Relaxed structures from a DFT study of VSi2 (P6222); C40 structure, in shear on (11-21) along [-12-1-3]

They can include metastable forms, forms that only their symmetry keeps from distorting, and reference structures, such as a clean host or a free molecule. Many lattices were held, and may come from another functional.

The crystal (6 Si and 3 V atoms), relaxed in r2SCAN with its shear strain held at 1.4% and its other strains free:
9
Lattice="-1.2876 -3.776 2.1324 2.668 3.0033 2.1324 -5.1148 3.0033 2.1324" pbc="T T T"
Si -0.833 -0.237 1.399
V 0.486 2.004 1.425
Si -1.902 1.866 2.099
Si 0.517 0.47 3.584
Si -4.91 -0.176 3.911
V -3.575 2.112 3.911
Si -2.241 4.399 3.911
Si -1.835 0.369 4.288
V -0.534 2.619 4.26

The crystal (6 Si and 3 V atoms), relaxed in r2SCAN with its shear strain held at 3.5% and its other strains free:
9
Lattice="-1.2403 -3.7788 2.133 2.7119 3.0046 2.133 -5.0765 3.0046 2.133" pbc="T T T"
Si -0.798 -0.234 1.406
V 0.52 2.008 1.431
Si -1.865 1.868 2.088
Si 0.598 0.473 3.589
Si -4.835 -0.183 3.916
V -3.502 2.107 3.915
Si -2.17 4.392 3.914
Si -1.746 0.373 4.284
V -0.449 2.623 4.254

The crystal (6 Si and 3 V atoms), relaxed in r2SCAN with its shear strain held at 7% and its other strains free:
9
Lattice="-1.1628 -3.78 2.1372 2.7863 3.0076 2.1372 -5.012 3.0076 2.1372" pbc="T T T"
Si -0.737 -0.228 1.42
V 0.578 2.014 1.441
Si -1.804 1.872 2.072
Si 0.733 0.481 3.602
Si -4.709 -0.189 3.929
V -3.378 2.103 3.926
Si -2.051 4.384 3.926
Si -1.599 0.383 4.285
V -0.306 2.631 4.25

The crystal (6 Si and 3 V atoms), relaxed in r2SCAN with its shear strain held at 10.5% and its other strains free:
9
Lattice="-1.0861 -3.7767 2.1457 2.8613 3.0122 2.1457 -4.947 3.0122 2.1457" pbc="T T T"
Si -0.675 -0.22 1.438
V 0.637 2.02 1.455
Si -1.746 1.877 2.061
Si 0.866 0.494 3.62
V -3.254 2.106 3.945
Si -1.931 4.378 3.945
Si -4.58 -0.187 3.952
Si -1.452 0.398 4.295
V -0.164 2.644 4.256

The crystal (6 Si and 3 V atoms), relaxed in r2SCAN with its shear strain held at 14% and its other strains free:
9
Lattice="-1.0142 -3.771 2.1579 2.9404 3.02 2.1579 -4.8787 3.02 2.1579" pbc="T T T"
Si -0.611 -0.212 1.46
V 0.696 2.028 1.469
Si -1.686 1.883 2.051
Si 0.999 0.512 3.639
Si -4.448 -0.175 3.986
V -3.126 2.112 3.97
Si -1.809 4.377 3.969
Si -1.303 0.419 4.316
V -0.02 2.662 4.269

The crystal (6 Si and 3 V atoms), relaxed in r2SCAN with its shear strain held at 17.5% and its other strains free:
9
Lattice="-0.9482 -3.7608 2.1742 3.025 3.0289 2.1742 -4.8089 3.0289 2.1742" pbc="T T T"
Si -0.544 -0.204 1.49
V 0.754 2.037 1.483
Si -1.629 1.888 2.042
Si 1.129 0.535 3.657
Si -4.313 -0.154 4.033
V -2.993 2.124 4.004
Si -1.684 4.38 4.002
Si -1.154 0.444 4.35
V 0.125 2.683 4.29

The crystal (6 Si and 3 V atoms), relaxed in r2SCAN with its shear strain held at 24.5% and its other strains free:
9
Lattice="-0.836 -3.7381 2.2228 3.2072 3.0775 2.2228 -4.6437 3.0775 2.2228" pbc="T T T"
Si -0.38 -0.182 1.607
Si -1.529 1.899 2.011
V 0.009 -1.653 3.715
Si 1.372 0.641 3.656
V -2.682 2.182 4.104
Si -1.424 4.436 4.098
Si -3.998 -0.057 4.189
V 0.426 2.76 4.372
Si -0.836 0.521 4.48

The crystal (6 Si and 3 V atoms), relaxed in r2SCAN with its shear strain held at 22.75% and its other strains free:
9
Lattice="-0.8594 -3.7421 2.2085 3.1578 3.061 2.2085 -4.688 3.061 2.2085" pbc="T T T"
V 0.827 2.064 1.498
Si -0.425 -0.19 1.57
Si -1.551 1.896 2.02
Si 1.316 0.601 3.67
Si -4.081 -0.084 4.14
V -2.765 2.169 4.072
Si -1.491 4.417 4.068
V 0.345 2.736 4.34
Si -0.919 0.501 4.437

The crystal (6 Si and 3 V atoms), relaxed in r2SCAN with its shear strain held at 21% and its other strains free:
9
Lattice="-0.8875 -3.748 2.1959 3.1127 3.0484 2.1959 -4.7312 3.0484 2.1959" pbc="T T T"
Si -0.466 -0.194 1.541
V 0.803 2.054 1.493
Si -1.578 1.893 2.027
Si 1.255 0.577 3.666
V -2.845 2.152 4.047
Si -1.556 4.402 4.045
Si -4.163 -0.111 4.1
V 0.272 2.716 4.322
Si -1 0.48 4.403

The crystal (6 Si and 3 V atoms), relaxed in PBEsol with its shear strain held at 1.4% and its other strains free:
9
Lattice="-1.2839 -3.771 2.1296 2.6612 3.0012 2.1296 -5.119 3.0012 2.1296" pbc="T T T"
Si -0.834 -0.238 1.402
V 0.482 2.003 1.423
Si -1.903 1.866 2.1
Si 0.513 0.474 3.575
Si -4.909 -0.169 3.906
V -3.58 2.112 3.906
Si -2.252 4.391 3.906
Si -1.841 0.37 4.278
V -0.541 2.619 4.254

The crystal (6 Si and 3 V atoms), relaxed in PBEsol with its shear strain held at 3.5% and its other strains free:
9
Lattice="-1.2357 -3.7737 2.13 2.7044 3.002 2.13 -5.0816 3.002 2.13" pbc="T T T"
Si -0.798 -0.235 1.409
V 0.516 2.006 1.429
Si -1.866 1.869 2.089
Si 0.594 0.477 3.58
Si -4.834 -0.177 3.91
V -3.508 2.106 3.909
Si -2.183 4.384 3.908
V -0.457 2.622 4.247
Si -1.753 0.373 4.273

The crystal (6 Si and 3 V atoms), relaxed in PBEsol with its shear strain held at 7% and its other strains free:
9
Lattice="-1.1563 -3.7758 2.1331 2.7773 3.0042 2.1331 -5.0196 3.0042 2.1331" pbc="T T T"
Si -0.737 -0.23 1.424
V 0.574 2.012 1.44
Si -1.806 1.874 2.073
Si 0.729 0.483 3.591
Si -4.709 -0.185 3.923
V -3.388 2.099 3.919
Si -2.067 4.373 3.918
V -0.316 2.629 4.24
Si -1.607 0.381 4.269

The crystal (6 Si and 3 V atoms), relaxed in PBEsol with its shear strain held at 10.5% and its other strains free:
9
Lattice="-1.0813 -3.7729 2.1407 2.8536 3.0081 2.1407 -4.9534 3.0081 2.1407" pbc="T T T"
Si -0.674 -0.223 1.442
V 0.633 2.018 1.454
Si -1.747 1.878 2.06
Si 0.863 0.495 3.608
Si -4.58 -0.183 3.945
V -3.262 2.1 3.936
Si -1.946 4.365 3.935
V -0.174 2.641 4.244
Si -1.461 0.396 4.276

The crystal (6 Si and 3 V atoms), relaxed in PBEsol with its shear strain held at 14% and its other strains free:
9
Lattice="-1.0095 -3.7662 2.1525 2.9331 3.0138 2.1525 -4.8876 3.0138 2.1525" pbc="T T T"
Si -0.609 -0.215 1.467
V 0.692 2.024 1.469
Si -1.688 1.883 2.05
Si 0.995 0.51 3.627
Si -4.449 -0.173 3.978
V -3.136 2.105 3.96
Si -1.825 4.361 3.958
Si -1.316 0.414 4.293
V -0.031 2.656 4.256

The crystal (6 Si and 3 V atoms), relaxed in PBEsol with its shear strain held at 17.5% and its other strains free:
9
Lattice="-0.9416 -3.7552 2.1683 3.0155 3.0221 2.1683 -4.8179 3.0221 2.1683" pbc="T T T"
Si -0.542 -0.207 1.498
V 0.751 2.031 1.484
Si -1.63 1.889 2.041
Si 1.125 0.531 3.648
Si -4.312 -0.152 4.023
V -3.004 2.117 3.992
Si -1.701 4.363 3.989
Si -1.169 0.44 4.321
V 0.114 2.677 4.276

The crystal (6 Si and 3 V atoms), relaxed in PBEsol with its shear strain held at 24.5% and its other strains free:
9
Lattice="-0.8207 -3.7314 2.2106 3.1898 3.0679 2.2106 -4.6571 3.0679 2.2106" pbc="T T T"
V 0.85 2.072 1.498
Si -0.384 -0.181 1.605
Si -1.525 1.903 2.012
Si 1.374 0.623 3.667
V -2.708 2.178 4.079
Si -1.44 4.417 4.074
Si -3.996 -0.06 4.159
V 0.408 2.752 4.337
Si -0.87 0.515 4.413

The crystal (6 Si and 3 V atoms), relaxed in PBEsol with its shear strain held at 28% and its other strains free:
9
Lattice="-0.7578 -3.725 2.2362 3.273 3.1076 2.2362 -4.5705 3.1076 2.2362" pbc="T T T"
Si -0.293 -0.155 1.662
Si -1.486 1.914 1.992
Si 1.485 0.707 3.646
V 0.124 -1.606 3.722
V -2.539 2.212 4.147
Si -1.308 4.464 4.13
Si -3.821 -0.005 4.254
V 0.562 2.81 4.393
Si -0.714 0.558 4.479

The crystal (6 Si and 3 V atoms), relaxed in PBEsol with its shear strain held at 21% and its other strains free:
9
Lattice="-0.8782 -3.7434 2.1879 3.1008 3.0411 2.1879 -4.7415 3.0411 2.1879" pbc="T T T"
Si -0.465 -0.196 1.548
V 0.803 2.047 1.493
Si -1.577 1.896 2.026
Si 1.251 0.571 3.661
V -2.862 2.144 4.032
Si -1.574 4.384 4.029
Si -4.161 -0.112 4.084
V 0.26 2.71 4.303
Si -1.021 0.474 4.361

The crystal (6 Si and 3 V atoms), relaxed in RPBE with its shear strain held at 1.4% and its other strains free:
9
Lattice="-1.305 -3.8237 2.1593 2.7039 3.04 2.1593 -5.1723 3.04 2.1593" pbc="T T T"
Si -0.843 -0.24 1.417
V 0.494 2.029 1.443
Si -1.921 1.889 2.126
Si 0.526 0.475 3.628
Si -4.966 -0.179 3.961
V -3.614 2.137 3.96
Si -2.262 4.452 3.96
Si -1.854 0.372 4.342
V -0.536 2.65 4.314

The crystal (6 Si and 3 V atoms), relaxed in RPBE with its shear strain held at 3.5% and its other strains free:
9
Lattice="-1.257 -3.8256 2.1602 2.7482 3.041 2.1602 -5.1333 3.041 2.1602" pbc="T T T"
Si -0.807 -0.237 1.425
V 0.529 2.032 1.448
Si -1.884 1.891 2.116
Si 0.607 0.478 3.634
Si -4.89 -0.185 3.965
V -3.54 2.132 3.964
Si -2.19 4.446 3.964
Si -1.764 0.376 4.338
V -0.449 2.654 4.308

The crystal (6 Si and 3 V atoms), relaxed in RPBE with its shear strain held at 7% and its other strains free:
9
Lattice="-1.1782 -3.8276 2.1643 2.8237 3.044 2.1643 -5.0695 3.044 2.1643" pbc="T T T"
Si -0.747 -0.231 1.439
V 0.589 2.038 1.46
Si -1.822 1.896 2.101
Si 0.744 0.485 3.646
Si -4.763 -0.192 3.979
V -3.417 2.127 3.976
Si -2.07 4.437 3.975
Si -1.615 0.385 4.338
V -0.306 2.663 4.304

The crystal (6 Si and 3 V atoms), relaxed in RPBE with its shear strain held at 10.5% and its other strains free:
9
Lattice="-1.1026 -3.823 2.1732 2.9014 3.0477 2.1732 -5.0024 3.0477 2.1732" pbc="T T T"
Si -0.684 -0.224 1.457
V 0.649 2.044 1.473
Si -1.762 1.9 2.09
Si 0.879 0.498 3.665
Si -4.632 -0.189 4.003
V -3.29 2.129 3.995
Si -1.947 4.429 3.994
Si -1.466 0.4 4.35
V -0.161 2.674 4.311

The crystal (6 Si and 3 V atoms), relaxed in RPBE with its shear strain held at 14% and its other strains free:
9
Lattice="-1.0307 -3.8158 2.1861 2.9829 3.0541 2.1861 -4.9352 3.0541 2.1861" pbc="T T T"
Si -0.619 -0.216 1.481
V 0.709 2.051 1.488
Si -1.702 1.905 2.081
Si 1.013 0.516 3.685
Si -4.5 -0.177 4.038
V -3.162 2.135 4.022
Si -1.824 4.426 4.02
V -0.015 2.691 4.326
Si -1.318 0.42 4.372

The crystal (6 Si and 3 V atoms), relaxed in RPBE with its shear strain held at 17.5% and its other strains free:
9
Lattice="-0.9636 -3.8048 2.2034 3.0681 3.0638 2.2034 -4.8641 3.0638 2.2034" pbc="T T T"
Si -0.551 -0.207 1.514
V 0.767 2.06 1.501
Si -1.644 1.911 2.072
Si 1.144 0.54 3.704
Si -4.361 -0.154 4.088
V -3.027 2.148 4.057
Si -1.698 4.429 4.053
V 0.133 2.713 4.35
Si -1.167 0.447 4.406

The crystal (6 Si and 3 V atoms), relaxed in RPBE with its shear strain held at 24.5% and its other strains free:
9
Lattice="-0.8473 -3.7801 2.2498 3.2503 3.111 2.2498 -4.6982 3.111 2.2498" pbc="T T T"
Si -0.388 -0.183 1.628
Si -1.538 1.924 2.043
Si 1.394 0.639 3.715
V 0.017 -1.677 3.762
Si -1.434 4.484 4.146
Si -4.041 -0.058 4.235
V -2.719 2.208 4.151
V 0.435 2.79 4.421
Si -0.853 0.526 4.522

The crystal (6 Si and 3 V atoms), relaxed in RPBE with its shear strain held at 21% and its other strains free:
9
Lattice="-0.9023 -3.7921 2.2248 3.1572 3.0829 2.2248 -4.7858 3.0829 2.2248" pbc="T T T"
V 0.819 2.076 1.51
Si -0.473 -0.197 1.566
Si -1.59 1.917 2.058
Si 1.272 0.582 3.714
V -2.88 2.174 4.1
Si -1.568 4.45 4.096
Si -4.209 -0.113 4.153
V 0.283 2.747 4.382
Si -1.013 0.482 4.456
